Cu4AuSi (#74); r²SCAN; imaginary part of the dielectric constant due to interband transitions at 3 eV: 7.7; imaginary part of the dielectric constant due to interband transitions at 5 eV: 5.9
LaNiGe (I41md); r²SCAN; L* value: 75; CIE 1976 a* coordinate: 3; CIELAB b*: 9; C*: 10
Sc6TiRh5 (Cmmm); r²SCAN; formation energy: -0.83 eV/atom
chalcopyrite InGaAs2; r²SCAN+rVV10; shear modulus: 36.8 GPa; Young's modulus: 93.3 GPa; Poisson's ratio ν: 0.27; crystal density: 5.52 g/cm^3; bulk modulus B: 66.9 GPa; elastic anisotropy index Aᵁ: 0.56
La3Rh4Bi2Sb2 (#164); r²SCAN; density of states at the Fermi level: 0.49 per eV per atom
V3Cl8 (#12); r²SCAN+U+rVV10; formation energy: -1.52 eV/atom
Ca2Zn5Si3 (P4mm); r²SCAN; shear modulus: 50.9 GPa; Young's modulus: 125 GPa; Poisson's ratio ν: 0.22; crystal density: 4.57 g/cm^3; bulk modulus B: 75.4 GPa; elastic anisotropy index Aᵁ: 0.15
Li4Sn3S8 (R-3m); r²SCAN; conduction-band effective mass: 0.46 mₑ
Ba2AuZn3Ga4 (#115); r²SCAN; ⟨q_Bader⟩(Ba): 1.24 e; ⟨q_Bader⟩(Au): -0.97 e; ⟨q_Bader⟩(Zn): -0.23 e; ⟨q_Bader⟩(Ga): -0.21 e
SrNi2Cu3 (#63); r²SCAN; volume-specific absorption cross-section σ_abs/V of a small sphere in H₂O (400–700 nm): 19 μm²/μm³; volume-specific absorption cross-section σ_abs/V of a small sphere in H₂O (700–1350 nm): 5.4 μm²/μm³
AgNiPdF6 (#102); r²SCAN+U; mean atoms-in-molecules (AIM) basin volume for Ag: 15.8 Å3; mean atoms-in-molecules (AIM) basin volume for Ni: 9.1 Å3; mean atoms-in-molecules (AIM) basin volume for Pd: 14.2 Å3; mean atoms-in-molecules (AIM) basin volume for F: 13.2 Å3
LaAg4In2 (I4/mmm); r²SCAN; density of states at the Fermi level: 0.36 per eV per atom
Y3Pd2In (#123); r²SCAN; 5p orbital population per In atom (occupied states): 2.3; mean energy of the filled indium 5p states measured from the Fermi level: -2.05 eV
Zr2VNi9 (P4/mmm); r²SCAN; μ_0M_s: 0.10 T; spin polarization at EF: 89 %
tin ditelluride (#186); r²SCAN+rVV10; Vzz at the Sn nucleus: 0.87 ×10²¹ V/m²; asymmetry parameter of the electric field gradient at Sn: 0.00
CaFeSiO4·H2O (#9); r²SCAN+U; Vzz at the Si nucleus: 1.57 ×10²¹ V/m²; asymmetry parameter of the electric field gradient at Si: 0.81
germanium monosulfide (#63); r²SCAN+rVV10; magnitude of CQ(S): 0.164 MHz; position of the highest-frequency peak in the sulfur NQR spectrum: 0.088 MHz
BaLa2H8 (#71); r²SCAN; minimum H–H interatomic distance: 2.31 Å; shortest La–H distance: 2.40 Å; shortest Ba–H distance: 2.60 Å
CNS2F5 (#2); r²SCAN+rVV10; energy separation between the two highest valence bands: 0.01 eV
Sr2In3Bi3 (#47); r²SCAN+rVV10; DOS at the Fermi level (SOC included): 0.38 per eV per atom
AgZnIn2 (R-3m); r²SCAN; C11: 61.9 GPa; C12: 56.4 GPa; C13: 50.1 GPa; C33: 130 GPa; C44: 31.1 GPa; C14: -3.0 GPa
Ba2LuAuO6 (Fm-3m); r²SCAN; ⟨q_Bader⟩(Ba): 1.59 e; ⟨q_Bader⟩(Lu): 2.18 e; ⟨q_Bader⟩(Au): 1.73 e; ⟨q_Bader⟩(O): -1.18 e
Sr2NiAuIn4 (#38); r²SCAN; C44: 25.0 GPa; C55: 24.8 GPa; C66: 48.9 GPa
K2Cu3MgF12 (#166); r²SCAN; ⟨q_Bader⟩(K): 0.94 e; ⟨q_Bader⟩(Cu): 1.68 e; ⟨q_Bader⟩(Mg): 1.79 e; ⟨q_Bader⟩(F): -0.73 e